At the r2SCAN meta-GGA level, ordered AlP0.5Sb0.5 (R3m) (pressurized to 2 GPa) (remark: without LO-TO splitting) shows a highest Γ-point phonon frequency of 432 cm-1.
According to DFT (PBE), Ni5Au7AgIn3 (Amm2) has a computed energy gap of 0.0 eV.
At the DFT (PBEsol) level, RuCoNi (Cm) (biaxially strained by -1.2% in the (100) plane) shows a density of states N(E) averaged over approximately EF ± 0.2 eV of 1.275 states/eV per atom, a spin polarisation in the vicinity of the Fermi level of -13.46 %, a maximum local spin moment of 1.366 Bohr magnetons, an energy difference ΔE with respect to the unstrained lattice of 4.040 meV per atom and an average in-plane stress (tensile positive) of -4.699 GPa.
According to r²SCAN+rVV10, NbWO4 (Pmn21) (remark: doubtful: it includes the strain energy of another functional's geometry) has a ΔHf of -2.4 eV atom⁻¹.
According to DFT (PBE), ScPd2In (Fm-3m) (at the lattice parameters of ScAg2In) has an elastic tensor component C44 of 39.35 GPa, a ħω_p (directional average) of 5.426 eV, a direction-averaged resistivity scaling figure of merit (ρ0λ) of 10.73 10⁻¹⁶ Ω m², a Poisson's ratio (Hill) of 0.330, a longitudinal wave velocity of the polycrystalline aggregate of 3.716 km/s and a transverse sound velocity vt of the polycrystalline aggregate of 1.871 km/s.
At the DFT (PBE) level, YFe5Al7 (Imm2) shows a mean atomic volume of 14 Å³/atom.
According to DFT (PBEsol), a 2D sheet of WZrS3Se has a density of states N(E) averaged over approximately EF ± 0.2 eV of 0.510 states/eV per atom.
According to SevenNet-l3i5 (machine-learned potential), BaHgSe2 (R-3m) (remark: without LO-TO splitting) has a highest Γ-point phonon frequency of 237 cm-1.
At the DFT (PBE) level, tetragonal hafnium oxide (biaxially strained by -1.6% in the (001) plane) shows an energy difference ΔE with respect to the unstrained lattice of 10.88 meV per atom and an average in-plane stress (tensile positive) of -9.601 GPa.
According to DFT (PBE), PbGa2O4 (Cc) (biaxially strained by +1.5% in the (001) plane) (remark: doubtful) has a me* of 0.83 mₑ.
According to DFT (PBEsol), ordered Ga0.875Al0.125N (Cm) has a ΔHf of -0.7 eV atom⁻¹.
According to DFT (PBE), LiGaAsCl (I212121) (biaxially strained by +2% in the (010) plane) (remark: without LO-TO splitting) has a highest Γ-point phonon frequency of 315 cm-1.
At the DFT (PBEsol) level, spinel hafnium(IV) nitride (remark: doubtful) shows a computed energy gap of 0.9 eV. When Hf3N4 (cubic Th3P4 type, I-43d) is measured, the band gap is 1.8 eV (nearly direct; spectroscopy combined with theory, soft X-ray spectroscopy).
According to RPBE, full-Heusler TiRu2Al has a compression modulus of 196 GPa.
According to DFT (PBE), InGaAlP3 (P3m1) (on the lattice of InGaAlAs3) has a computed direct band gap of 0.453 eV.
According to DFT (PBEsol), β′-TaRu has a density of states N(E) averaged over approximately EF ± 0.2 eV of 1.005 states/eV per atom and an avg. Fermi velocity vF of 4.884 10⁵ m/s.